First-principles data

intermediate in the aqueous cleavage of the Si-O bond of SiH2(OSiH3)-OSiH3 (a cluster model of hydrogen silsesquioxane) by F⁻, 3 further explicit waters, etchant at 1 mol/L, associative path; at this point: adduct; B3LYP-D4/C-PCM; Si–O distance to the leaving group 1.806 angstrom; Si–F distance to the incoming group 1.793 angstrom; angle between the newly bound group and the leaving group at the reaction center 177 degrees
pyridine molecule adsorbed on bare Cu(111), coverage 1.14 per nm², intact; r2SCAN+rVV10; Bader net charge on the adsorbed molecule or its fragments 0.04 e; work function shift upon adsorption -1.68 eV
wurtzite CdSe, interstitial molybdenum atom (Mo_i), with the pure elements as reservoirs; rev-vdW-DF2 with HSE06 band edges (remark: a lower state may be missing; an unsure finite-size correction; not checked against measurements); defect formation energy at mid-gap 3.03 eV; favored charge state for the Fermi level at the gap center 3 e
OH-terminated SiO2(101) (α-cristobalite, single silanols, 4.9 OH nm⁻²), etch step (*O)3SiF + COF2(g) → (*O)2SiF2 + *OCOF (COF2 breaking the Si-O back bond), 1.63 nm² cell; transition-state theory on HSE06-D3(BJ)//r2SCAN+rVV10 with a CCSD(T) cluster correction (remark: r2SCAN+rVV10 missed its lab check on barriers); log10(r/s⁻¹) for barrier crossing per vacant site from the gas at 1 Torr and 25 °C -29.7; log10(r/s⁻¹) for barrier crossing per vacant site from the gas at 1 Torr and 250 °C -16.6; log10(r/s⁻¹) for barrier crossing per vacant site from the gas at 1 Torr and 600 °C -9.5; log10 of the elementary-step rate constant in s⁻¹ from the adsorbed state at T = 25 °C -25.0; log10 of the elementary-step rate constant in s⁻¹ from the adsorbed state at T = 250 °C -9.4; log10 of the elementary-step rate constant in s⁻¹ from the adsorbed state at T = 600 °C -1.1
gas-phase dissociative ionization e⁻ + InMe2Br → InMe2⁺ + Br + 2 e⁻; B2GP-PLYP-D3(BJ)//ωB97X-D3(BJ) (remark: not checked against measurements); reaction threshold energy from thermochemistry at 0 K 9.60 eV
amorphous HfO2 with 6.7 OH per nm², carrying the product of O-H* + MoO2Cl2 → O-MoO2Cl* + HCl, H2 adsorbed, 1.19 nm² cell; r2SCAN+rVV10 (remark: not checked against measurements; one patch of a glass that a learned potential made); energy change on adsorption of the intact molecule (negative if bound) -0.10 eV
h-ZrRuP, r2SCAN structure; r2SCAN+SOC + Boltzmann transport with a constant mean free path (remark: the same calculation in r2SCAN missed its lab check; a component's sign depends on the scattering that is assumed; so anisotropic that a polycrystal's value can lie far from the mean); ordinary RH at 295 K (H ∥ a, low-field limit, negative if electron-like) 0.098 ×10⁻¹⁰ m³/C; low-field ordinary Hall coeff. (295 K, B ∥ c, n-type negative) 20.3 ×10⁻¹⁰ m³/C; orientationally averaged weak-field ordinary Hall coefficient at 295 K 6.82 ×10⁻¹⁰ m³/C
Ta(cyclo[CCHCHCHCH])(CO)4 adsorbed on Si-terminated TaSi2(10-12); rev-vdW-DF2 (remark: the surface itself rearranges); largest Ta-C bond length inside the adsorbate 2.47 angstrom; longest C-C bond length in the adsorbate 1.45 angstrom; largest C-O bond length inside the adsorbate 1.37 angstrom
amorphous ternary oxide containing gallium and zinc in a mole ratio of 1 to 2, O atom (bonded to 1 Ga and 2 Zn; 2.92 Å from the defect) at an O vacancy holding one H (charge -1; as H on metal; the missing O was bonded to 2 Ga and 1 Zn; nearest metals Ga at 1.6 Å, Ga at 1.7 Å, Zn at 2.1 Å, Zn at 2.6 Å and Zn at 3.5 Å); HSE06 on r2SCAN geometries (remark: such values missed their lab check; a learned potential made the glass; metals trap two of the electrons, and in HSE06 such forms are almost never as stable as charge +1); ¹⁷O quadrupole coupling constant (C_Q) 5.61 MHz
second transition state in the aqueous cleavage of the Si-O bond of Si(OSiH3)2F-OSiH3 (a cluster model of SiO2) by HO2⁻ (keeping its O-O bond), 3 further explicit waters, etchant at 1 mol/L, associative path; at this point: Si-O breaks and H transfer; B3LYP-D4/C-PCM; Si–O distance to the leaving group 2.549 angstrom; imaginary frequency magnitude 84 cm^-1
ZnInGaO4 (R3m), Mg on In's site, ordered model, charge +1, no free-carrier scattering, 1e20 defects/cm³, averaged over directions; PBEsol (partly with r2SCAN force constants) + T-matrix and Boltzmann transport (remark: the same calculation in r2SCAN missed its lab check on dopants that give free carriers; the defect's scattering is probably a little low; the real, disordered material conducts heat much less well); κph at T = 200 K 26.4 W m⁻¹ K⁻¹; κph at T = 400 K 12.9 W m⁻¹ K⁻¹; κph at T = 600 K 8.57 W m⁻¹ K⁻¹
elementary step CH3CH2OH* → CH3CHOH* + H* on F-covered Mo(110) with 10.7 preadsorbed F atoms per nm², 1.12 nm² cell; r2SCAN+rVV10//rev-vdW-DF2 (remark: not checked against measurements; the layer rearranges into a higher form than its reference, and a lower one may exist; the layer has a lower arrangement that the search missed); energy of reaction with all species adsorbed separately 0.06 eV
CHCHCHCHCH* on the Si-terminated hexagonal MoSi2(10-11) surface; rev-vdW-DF2 (remark: this method missed its lab check); formation energy w.r.t. CH4(g) + H2(g) 4.82 eV
decomposition of surface-bound CH3CH(CH2)NC to surface-bound CH3C(CH2)NC and hydrogen adatom on Ni(111); RPBE//rev-vdW-DF2 (remark: not checked against measurements); energy of reaction with all species adsorbed separately 0.01 eV
hydroxylated wurtzite ZnO(0001), with 5.6 bridging OH per nm², reaction O-H* + Hf(NMe2)4 → O-Hf(NMe2)3* + HNMe2 (Hf(NMe2)4 = tetrakis(dimethylamido)hafnium), 1.08 nm² cell, gas at 10 Pa; transition-state theory on r2SCAN+rVV10 (remark: this method missed its lab check on sticking probabilities; crowded by its periodic images; includes a rearrangement of the surface; the polar slab has an unscreened field); Arrhenius parameter Ea for the rate constant from the adsorbed state at 250 °C 0.47 eV; log₁₀ of the Arrhenius prefactor for the surface reaction starting from the adsorbed state, in s⁻¹, at 250 °C 12.4; log10 of the rate constant from the adsorbed state in s⁻¹ at 250 °C 7.8
a-Al2O3/a-SiO2 stack, O atom (bonded to 1 Si at 1.60 Å and 1 Al at 1.73 Å with an angle of 109°; 4.7 Å from the defect's centre; 0.5 Å into the amorphous Al2O3 from the interface) at an O vacancy (charge 0; 1.7 Å into the amorphous SiO2 from the interface) in a stack; PBEsol ΔSCF on HSE06 geometries (remark: atoms' shifts narrowly missed their lab check; one small model of the interface); O 1s core-electron binding energy shift (ΔCEBE), zeroed at the interior average of the amorphous Al2O3 film without the defect -0.52 eV; initial-state (IS) core-level shift ΔEIS of O 1s, with the mean binding energy inside the defect-free amorphous Al2O3 taken as zero -0.82 eV; O 1s final-state shift, referenced to the mean peak position in the interior of the pristine amorphous Al2O3 0.30 eV